Simulation summary

Formula; Space group; System; Theory; Remark; Result
PdNi3; R-3m; (10-10) surface, 5.9 Å film; DFT (PBEsol); -; "mean NN distance 2.411 Å; geometric slab thickness excluding atomic radii 5.228 Å; shortest interatomic distance d_min 2.359 Å"
MgZr2As2 (100); P4/mbm; 14.6 Å film; DFT (r2SCAN); -; "mean NN distance 2.751 Å; geometric slab thickness excluding atomic radii 13.29 Å; shortest interatomic distance d_min 2.698 Å"
ZrTiSe4; C2/m; sheet, 2 layers; r2SCAN+D3(BJ); -; "mean NN distance 2.587 Å; thickness excluding van der Waals radii 9.257 Å; mean interlayer spacing ⟨d⟩ 6.116 Å"
SrCaMgAsSb (100); Cmc21; 6.7 Å film; hybrid DFT (HSE06); -; "mean NN distance 2.803 Å; geometric slab thickness excluding atomic radii 4.815 Å; shortest interatomic distance d_min 2.563 Å"
Zr2Ni4GaSb (10-10); P-3m1; 7.1 Å film; DFT (r2SCAN); -; "mean NN distance 2.431 Å; geometric slab thickness excluding atomic radii 5.674 Å; shortest interatomic distance d_min 2.341 Å"
YPd3Au4 (100); Immm; 4.0 Å film; DFT (r2SCAN); -; "mean NN distance 2.744 Å; geometric slab thickness excluding atomic radii 2.289 Å; shortest interatomic distance d_min 2.711 Å"
AgAl (100); P4/mmm; 12.8 Å film; DFT (r2SCAN); -; "mean NN distance 2.773 Å; geometric slab thickness excluding atomic radii 11.28 Å; shortest interatomic distance d_min 2.710 Å"
CaO (calcium oxide); P63/mmc; (10-11) surface plane, 8.3 Å film; hybrid DFT (HSE06); -; "mean NN distance 2.210 Å; geometric slab thickness excluding atomic radii 7.197 Å; shortest interatomic distance d_min 2.144 Å"
Co2Cu5 (100); Immm; 3.7 Å film; DFT (r2SCAN); -; "mean NN distance 2.372 Å; geometric slab thickness excluding atomic radii 2.411 Å; shortest interatomic distance d_min 2.099 Å"
Mn2Rh3Sb (11-20); P-3m1; 8.7 Å film; DFT (PBEsol); -; "mean NN distance 2.568 Å; geometric slab thickness excluding atomic radii 6.914 Å; shortest interatomic distance d_min 2.509 Å"
Zr2TiZn3; -; (101)-oriented film, about 12 Å thick ({310} on the underlying cubic axes), with Mg for the outermost Zn; DFT (PBEsol); -; "mean NN distance 2.774 Å; thickness excluding van der Waals radii 12.28 Å; minimum distance d_min from a substitution site to any atom in the rest of the slab 2.956 Å"
Zr2Se3Te; C2/m; sheet, 2 layers; HSE06+D3; -; "mean NN distance 2.706 Å; thickness excluding van der Waals radii 10.29 Å; mean interlayer spacing ⟨d⟩ 6.561 Å"
Ba2Sr3Ca4; C2/m; (001) surface, 8.6 Å film; DFT (r2SCAN); -; "mean NN distance 4.122 Å; geometric slab thickness excluding atomic radii 6.372 Å; shortest interatomic distance d_min 4.051 Å"
La4CoBi2 (100); I4/mmm; 12.4 Å film; DFT (r2SCAN); -; "mean NN distance 2.894 Å; geometric slab thickness excluding atomic radii 10.47 Å; shortest interatomic distance d_min 2.342 Å"
Fe2Ga3 (0001); P-3m1; 4.9 Å film; DFT (r2SCAN); -; "mean NN distance 2.357 Å; geometric slab thickness excluding atomic radii 3.971 Å; shortest interatomic distance d_min 2.339 Å"
AgCuSn (110); F-43m; 8.6 Å film; DFT (r2SCAN); -; "mean NN distance 2.607 Å; geometric slab thickness excluding atomic radii 6.508 Å; shortest interatomic distance d_min 2.588 Å"
BaAsF; Cmcm; (001) surface, 6.5 Å film; DFT (r2SCAN); -; "mean NN distance 2.489 Å; geometric slab thickness excluding atomic radii 4.381 Å; shortest interatomic distance d_min 2.320 Å"
Fr2PdBr6; Fm-3m; (111) surface, 12.4 Å film; hybrid DFT (HSE06); -; "mean NN distance 2.786 Å; geometric slab thickness excluding atomic radii 9.275 Å; shortest interatomic distance d_min 2.473 Å"
TiTaSb (001); I4/mmm; 21.4 Å film; DFT (r2SCAN); -; "mean NN distance 2.832 Å; geometric slab thickness excluding atomic radii 18.76 Å; shortest interatomic distance d_min 2.802 Å"
Sc5As4S (100); I4/m; 8.5 Å film; DFT (r2SCAN); -; "mean NN distance 2.619 Å; geometric slab thickness excluding atomic radii 8.023 Å; shortest interatomic distance d_min 2.562 Å"
BaCaSb (101); P4/nmm; 12.9 Å film; DFT (r2SCAN); -; "mean NN distance 3.273 Å; geometric slab thickness excluding atomic radii 12.29 Å; shortest interatomic distance d_min 3.024 Å"
Ag2HgGeTe4; I-42m; (100) surface, 6.3 Å film; DFT (r2SCAN); -; "mean NN distance 2.611 Å; geometric slab thickness excluding atomic radii 6.470 Å; shortest interatomic distance d_min 2.519 Å"
Ag8In3 (110); C2/m; 11.2 Å film; DFT (r2SCAN); -; "mean NN distance 2.834 Å; geometric slab thickness excluding atomic radii 10.43 Å; shortest interatomic distance d_min 2.777 Å"
CaPd2GeSi (100); I4mm; 4.2 Å film; DFT (r2SCAN); -; "mean NN distance 2.505 Å; geometric slab thickness excluding atomic radii 2.970 Å; shortest interatomic distance d_min 2.360 Å"
La2Cu2O5; Pbam; (100) surface, 8.1 Å film; DFT (r2SCAN); -; "mean NN distance 2.028 Å; geometric slab thickness excluding atomic radii 7.984 Å; shortest interatomic distance d_min 1.870 Å"
Ir2ZnAl (110); Fm-3m; 8.5 Å film; DFT (r2SCAN); -; "mean NN distance 2.555 Å; geometric slab thickness excluding atomic radii 6.765 Å; shortest interatomic distance d_min 2.525 Å"
Sr2LuNbO6 double perovskite (010); -; 11.6 Å film; hybrid DFT (HSE06); -; "mean NN distance 2.069 Å; geometric slab thickness excluding atomic radii 10.68 Å; shortest interatomic distance d_min 1.834 Å"
CdTe (cadmium telluride); Pbca; (001) surface plane, 8.0 Å film; hybrid DFT (HSE06); -; "mean NN distance 2.755 Å; geometric slab thickness excluding atomic radii 6.279 Å; shortest interatomic distance d_min 2.731 Å"
WPt5Zn4 (101); P4/mmm; 11.0 Å film; DFT (PBEsol); -; "mean NN distance 2.599 Å; geometric slab thickness excluding atomic radii 10.73 Å; shortest interatomic distance d_min 2.558 Å"
YPd2Zn4 (100); P42/mnm; 7.3 Å film; DFT (r2SCAN); -; "mean NN distance 2.578 Å; geometric slab thickness excluding atomic radii 6.530 Å; shortest interatomic distance d_min 2.458 Å"
HfNbSn (001); I4/mmm; 22.7 Å film; DFT (r2SCAN); -; "mean NN distance 2.879 Å; geometric slab thickness excluding atomic radii 19.77 Å; shortest interatomic distance d_min 2.866 Å"
Ti2Ag3; P4/nmm; (100) surface, 5.0 Å film; DFT (r2SCAN); doubtful; "mean NN distance 2.737 Å; geometric slab thickness excluding atomic radii 3.633 Å; shortest interatomic distance d_min 2.580 Å"